crystal; symmetry; method; result
PbZn6Te7; R3m; PBEsol; reciprocal of the direction-averaged inverse hole effective mass 0.313 mₑ
Al9Y3N2; P-3m1; HSEsol; D(E) averaged from about 0.4 eV below to about 0.4 eV above EF 0.358 states/eV per atom